Q: What does rev-vdW-DF2 give for the reaction IrH(PF3)4* → IrH(PF3)3* + PF3* on Si-terminated IrSi(011) (axes b < a < c)?
A: The d(Ir–P) at the transition state for the bond being cleaved is 2.98 Å, the abs(ν_imag) at the TS, rigid slab is 44 cm⁻¹, the net atomic Bader charges summed over the adsorbate in the transition state is -0.61 e and the ΔZPE‡ (forward) is -0.06 eV.